Formula	Symmetry	System	Theory	Remark	Result
monoclinic HfO2	P21/c	Sc on Hf's site next to interstitial Li, in its lowest form at each charge	HSEsol	not checked against measurements	ε(+/0) − Ev 0.28 eV; rate of change with pressure of ET − EV for the (+1/0) level 9 meV/GPa; d[EC − ε(+1/0)]/dP 2 meV/GPa
magnesium aluminium oxide spinel	#227	scandium replacing magnesium	HSE06	less sure for a partly filled d or f shell; the host's gap may be too narrow; this method missed its lab check	ε(+/0) − Ev 6.81 eV; Ec − ε(+/0) 0.37 eV